Simulation summary

PBEsol gives BVO₄ [No. 141] a Debye temperature from elastic constants of 1045 K.
LDA predicts that PbIn₂HgCl₄ [No. 12] has an effective mass of electrons of 0.31 m_e.
r²SCAN predicts that Zn₃Hg₂Cd₃S₈ [No. 156] (remark: without LO-TO splitting) has a highest-frequency Γ mode without LO–TO splitting of 335 1/cm.
MACE-MPA-0 (machine-learned potential) gives Al₂Zn₂MgBa [No. 164] (remark: without LO-TO splitting) a highest-frequency Γ mode without LO–TO splitting of 233 1/cm.